{"compound": "zinc blende Si0.5Sn0.5", "method": "PBEsol", "E_form [eV/atom]": 0.14}
{"compound": "Al2B2N3P", "space_group": "Cm", "method": "r²SCAN", "remark": "doubtful: it includes the strain energy of another functional's geometry", "E_form [eV/atom]": -0.64}
{"compound": "NiTiO3", "space_group": "R3c", "expt.": "NiTiO3 (trigonal): formation enthalpy = -1202.1 kJ/mol (298 K)", "method": "r²SCAN", "E_form [eV/atom]": -2.51}
{"compound": "ordered Ge0.75Si0.25", "space_group": "P-4m2, tetragonal", "method": "r2SCAN+D3(BJ)", "remark": "doubtful: it includes the strain energy of another functional's geometry", "E_form [eV/atom]": 0.01}
{"compound": "TiGe", "space_group": "P6_3/mmc, hexagonal", "method": "PW91", "remark": "doubtful: it includes the strain energy of another functional's geometry", "E_form [eV/atom]": -0.17}
{"compound": "ordered CdS0.5Se0.5", "space_group": "P3m1, trigonal", "system": "ordered, space group P3m1, 17% unlike pairs", "method": "MACE-MPA-0 (machine-learned potential)", "E_form [eV/atom]": -0.64}
{"compound": "La2Fe2Zn3Bi", "space_group": "Cmcm", "method": "PBE", "E_form [eV/atom]": -0.22}
{"compound": "PtPd5GeSi2", "space_group": "Amm2, orthorhombic", "method": "BLYP", "E_form [eV/atom]": -0.47}
{"compound": "Fe3YBa2O7", "space_group": "C2/m, monoclinic", "method": "PBE+U", "E_form [eV/atom]": -2.50}
{"compound": "Sb2AsPF", "space_group": "C2/m, monoclinic", "method": "LDA", "E_form [eV/atom]": -0.45}
{"compound": "ScCuI3Br", "space_group": "Cm, monoclinic", "method": "optB88-vdW", "remark": "doubtful: it includes the strain energy of another functional's geometry", "E_form [eV/atom]": -1.28}
{"compound": "Mg3P2 (magnesium phosphide)", "space_group": "Pn-3m, cubic", "expt.": "Mg3P2 (Ia-3): formation enthalpy = -464 kJ/mol (298 K)", "method": "r²SCAN", "E_form [eV/atom]": -0.62}
{"compound": "MnNi2Cl6", "system": "sheet", "method": "PET-OMat-S (machine-learned potential)", "E_form [eV/atom]": -0.96}
{"compound": "AlBSb2", "space_group": "Pmma, orthorhombic", "method": "LDA", "E_form [eV/atom]": 0.73}
{"compound": "GaIn2LuO6", "space_group": "R3, rhombohedral", "method": "r²SCAN", "E_form [eV/atom]": -2.36}
{"compound": "Li3CrB2O6", "space_group": "P21/c", "method": "PBE+U", "E_form [eV/atom]": -2.63}
{"compound": "WFe6O12", "space_group": "P1, triclinic", "method": "PBE+U", "E_form [eV/atom]": -1.76}
{"compound": "MoTiS4", "space_group": "P-6m2", "method": "r²SCAN", "remark": "doubtful: it includes the strain energy of another functional's geometry", "E_form [eV/atom]": -1.14}
{"compound": "PtPdGe", "space_group": "Amm2, orthorhombic", "method": "PET-MAD-S 1.6 (machine-learned potential)", "E_form [eV/atom]": -0.47}
{"compound": "PbPTe3", "system": "sheet", "method": "PBEsol", "E_form [eV/atom]": -0.03}
{"compound": "SnZr2Ba3O9", "space_group": "Cmmm, orthorhombic", "method": "PBE", "E_form [eV/atom]": -2.93}
{"compound": "WGe2O6", "space_group": "C222", "method": "PBE", "E_form [eV/atom]": -1.51}
{"compound": "Sn2PdAg5", "space_group": "Pm, monoclinic", "method": "PBEsol", "E_form [eV/atom]": -0.14}
{"compound": "Al7CCl12", "space_group": "R-3", "method": "PBE", "E_form [eV/atom]": -0.88}